Computed values

thortveitite-type Mg<sub>2</sub>As<sub>2</sub>O<sub>7</sub>(110) surface, 15.5 Å thick layer by r2SCAN (remark: doubtful: the cells may differ in a second way, such as a distortion that only some of them made, so their differences needn't come from the stated change) → E<sub>vac</sub> − E<sub>VBM</sub> 8.00 eV
orthorhombic gold copper oxide (AuCuO) in No. 67, substitutional Pb impurity at the Au site, substituted fraction x = 1/8 by PET-MAD-S 1.6+D3(BJ) (machine-learned potential) → substitutional energy -1.05 eV
GeBiSbTe4, neutral Te monovacancy (next to 3 Ge) in a sheet, 28-atom supercell by PBEsol → computed maximum gap around the Fermi energy 0.586 eV, computed HOMO-LUMO energy gap ΔE<sub>HL</sub> 0.024 eV
monoclinic Na<sub>3</sub>BN<sub>2</sub> in No. 14 by PBE0@PBE → computed maximum gap around the Fermi energy 3.596 eV, computed HOMO-LUMO energy gap ΔE<sub>HL</sub> 3.596 eV
Ga2PAs in P3m1, (11-20) surface, 7.8 Å film by PET-MAD-S 1.6 (machine-learned potential) → surface energy σ 0.66 J/m2
Au5CuSn6 in P-3m1, Zn substituting for Au (site 2 of 3), 6.67% Zn by r2SCAN → density of states within about 0.4 eV of the Fermi energy 0.316 states/eV per atom
cubic ordered K<sub>0.75</sub>Rb<sub>0.25</sub>H in No. 221 by PBEsol → mean atomic volume 23.1 Å^3/atom
ferroelectric LiTaO<sub>3</sub>(11-20) surface in No. 161, 5.1 Å thick layer by PBE → computed band gap 3.95 eV [measured: bulk LiTaO3 (R3c): band gap 4.7 eV]
hexagonal intermetallic Pt<sub>6</sub>Au<sub>5</sub>Zn in No. 187, substitutional Ag impurity at the Au site (site 2 of 3), x_Ag = 20% by LDA+SOC → density of states within about 0.4 eV of the Fermi energy 0.515 states/eV per atom
tetragonal Hf<sub>2</sub>Si<sub>2</sub>PCl in No. 99 by PBE → mean atomic volume 17.2 Å^3/atom
Sr2MgWO6 in I4/m, (100) surface, 11.0 Å film by CHGNet 0.3.0 (machine-learned potential) → surface energy σ 1.14 J/m2
δ′-Ti<sub>2</sub>N, substitutional H impurity at the N site, substituted fraction x = 1/10 by PBE → density of states within about 0.4 eV of the Fermi energy 0.600 states/eV per atom
orthorhombic tungsten molybdenum silicide (W<sub>2</sub>MoSi<sub>6</sub>) in No. 21, (001) slab, 19.8 Å thick layer by PBEsol → work function 4.35 eV
GeO<sub>2</sub>, (001) surface slab, about 11 Å thick, with selenium in place of the outermost oxygen by PBEsol → E<sub>vac</sub> − E<sub>VBM</sub> 6.01 eV
orthorhombic nickel silicide (NiSi) in No. 59, at a (001) biaxial strain of +0.75% by r2SCAN → density of states within about 0.4 eV of the Fermi energy 0.268 states/eV per atom
orthorhombic In<sub>3</sub>AlAs<sub>3</sub>Bi in No. 38, substitutional Se impurity at the Bi site, substituted fraction x = 1/4 by r2SCAN → unit-cell edge length a 4.328 Å, length of lattice vector b 8.696 Å, c-axis length 12.30 Å, average of the 4 shortest interatomic distances from the doping site 2.702 Å, relative change in volume per atom -1.123 %
ScAl2N3 in P-3m1, S substituting for N (next to 1 Al and 4 Sc), 1 in 18 by PBE → substitutional energy 3.32 eV
monoclinic ordered Hf<sub>0.75</sub>Zr<sub>0.25</sub>O<sub>2</sub> in No. 10, neutral vacant O site (site 4 of 4), pure-element reservoirs, 24-atom supercell by PBE → E<sub>form</sub> 6.86 eV
TiIrO4 in Cmmm, (010) surface, 13.1 Å film by PBE → density of states within about 0.2 eV of the Fermi energy 0.500 states/eV per atom
orthorhombic ordered NiGe<sub>0.5</sub>Si<sub>0.5</sub>(010) surface in No. 26, 5.6 Å thick layer by PBE → work function 4.16 eV
AlN in I4/mmm, neutral O interstitial, under -2% of biaxial strain in the (001) plane, 32-atom cell, N-rich by MACE-MPA-0 (machine-learned potential) → E<sub>form</sub> 4.16 eV
Sn4SiGe3 in P3m1, under +3% of biaxial strain in the (0001) plane (on the ordered crystal's own axes) by LDA → density of states within about 0.4 eV of the Fermi energy 0.126 states/eV per atom
rhombohedral ordered GeS<sub>0.5</sub>Te<sub>0.5</sub> in No. 160, neutral vacant S site, 28 atoms per supercell by HSE06 → computed maximum gap around the Fermi energy 0.599 eV, computed HOMO-LUMO energy gap ΔE<sub>HL</sub> 0.174 eV
orthorhombic ordered RhSi<sub>0.5</sub>Ge<sub>0.5</sub>(010) surface in No. 26, 6.4 Å thick layer by LDA → density of states within about 0.2 eV of the Fermi energy 0.405 states/eV per atom
triclinic Cd<sub>4</sub>Zn<sub>2</sub>S<sub>5</sub>Se in No. 1, neutral H at an interstitial site, 24 atoms per supercell by PBE → maximum host-atom displacement 0.542 Å
antifluorite Mg2Sn in Fm-3m, neutral Sn vacancy, 24-atom cell by PBEsol (remark: doubtful) → density of states within about 0.4 eV of the Fermi energy 0.229 states/eV per atom
trigonal ordered In<sub>0.5</sub>Ga<sub>0.5</sub>S in No. 156, ultrathin sheet, 2-layer-thick film by PBE+D3(BJ) → energy of cleavage 0.30 J/m2
rhombohedral ordered Mg<sub>0.8</sub>Zn<sub>0.2</sub>O in No. 166, substitutional Li impurity at the Mg site (site 2 of 2), substituted fraction x = 1/16 by PBE → substitutional energy 3.02 eV
chalcopyrite AgInSe<sub>2</sub>(110) surface, 8.6 Å thick layer by rev-vdW-DF2 → electron affinity 4.77 eV
trigonal ordered Ga<sub>0.625</sub>Al<sub>0.375</sub>N in No. 156, substitutional Hg impurity at the Ga site (site 2 of 5), substituted fraction x = 1/15 by r2SCAN+D3(BJ)-ATM (remark: doubtful) → substitutional energy 5.58 eV
trigonal Si<sub>3</sub>CGe<sub>2</sub> in No. 156, substitutional Ga impurity at the Si site (next to 1 C), substituted fraction x = 1/12 by PBEsol → unit-cell edge length a 3.616 Å, c-axis length 9.178 Å, average distance from the impurity site to its closest neighbour 1.998 Å, relative change in volume per atom 0.222 %
Mo2S2SeTe in Pm, sheet, 1 layer by PBE → computed band gap 1.37 eV